First-principles data

1T-tantalum(IV) selenide (P-3m1, trigonal) / r²SCAN+rVV10 / calculated density 8.49 g/cm³ / atomisation energy per atom 5.49 eV atom⁻¹ / density of states at the Fermi energy 0.53 per eV per atom [experiment: density 8.569 g/cm³ (1T)]
β-PbO (Pbcm) / r²SCAN+rVV10 / calculated density 9.64 g/cm³ / formation energy ΔE_cp relative to the most competing phases -193 meV atom⁻¹ / atomisation energy per atom 4.24 eV atom⁻¹ [experiment: density 9640 kg/m³ (yellow, 298 K), cohesive energy 3.4134 eV per atom (yellow, 0 K)]
ordered ZnSn0.5Ge0.5P2 (I-4, tetragonal) / r2SCAN meta-GGA / calculated density 4.36 g/cm³ / formation energy ΔE_cp relative to the most competing phases 7 meV atom⁻¹ / atomisation energy per atom 3.23 eV atom⁻¹
BaRh6B4 (P6/mmm, hexagonal) / r2SCAN meta-GGA / calculated density 8.37 g/cm³ / formation energy ΔE_cp relative to the most competing phases 56 meV atom⁻¹ / atomisation energy per atom 5.81 eV atom⁻¹ / density of states at the Fermi energy 0.26 per eV per atom
Ti3Al2O (P4132) / r2SCAN meta-GGA / calculated density 4.35 g/cm³ / formation energy ΔE_cp relative to the most competing phases -48 meV atom⁻¹ / atomisation energy per atom 5.29 eV atom⁻¹ / density of states at the Fermi energy 0.38 per eV per atom
DyAuTl2 (I4/mmm, tetragonal) / r2SCAN meta-GGA / calculated density 13.25 g/cm³ / formation energy ΔE_cp relative to the most competing phases 61 meV atom⁻¹ / density of states at the Fermi energy 0.46 per eV per atom
AgIn3As2S2 (P-4m2, tetragonal) / r²SCAN+rVV10 / calculated density 5.29 g/cm³ / formation energy ΔE_cp relative to the most competing phases 42 meV atom⁻¹ / atomisation energy per atom 3.36 eV atom⁻¹
Mg3VO4 (P2/c, monoclinic) / r²SCAN+U / calculated density 4.11 g/cm³ / formation energy ΔE_cp relative to the most competing phases 4 meV atom⁻¹